| Crystal | Space group | Case | Theory | Substitution energy [eV] |
|---|---|---|---|---|
| ordered Cd0.8Hg0.2S0.8Se0.2 | P1 | Sb incorporated on the S sublattice (site 4 of 4), substitution level 1/16 | MACE-MPA-0 (machine-learned potential) | 1.39 |